DFT results

According to SevenNet-0 (machine-learned potential), the (010) surface of TlF (space group Pmmn) (17.8 Å film) has a surface energy per unit area of 0.2 J m⁻². According to PET-OMat-S (machine-learned potential), SrInAlTe4(100) surface (space group No. 125) (slab thickness = 4.1 Å) has a surface energy per unit area of 0.2 J m⁻². According to LDA (VWN), the (010) surface of VCr (space group Cmmm) (4.1 Å film) (remark: doubtful: it includes the strain energy of another functional's geometry) has a surface energy per unit area of 3.2 J m⁻². According to HSE06 hybrid DFT, KNaPdSe2(110) surface (space group No. 36) (slab thickness = 3.6 Å) (remark: doubtful: it includes the strain energy of another functional's geometry) has a surface energy per unit area of 0.5 J m⁻².